DFT results

At the DD-RSH-CAM level, the La_Si defect in silicon carbodiimide nitride (Aea2) (remark: this charge state isn't settled) shows a distance between La and its nearest neighbor N in the -1 charge state of 2.32 Å, a distance of the La atom from the lattice site, charge -1 of 0.95 Å, a distance between La and its nearest neighbor N in the -3 charge state of 2.19 Å and a distance of the La atom from the lattice site, charge -3 of 0.96 Å.